Compound; Space group; Functional; Average Bader charge of Rh [e]; Average Bader charge of Pt [e]; Average Bader charge of Sb [e]
RhPt3Sb4; P2/m; DFT-r2SCAN; -0.44; -0.72; 0.65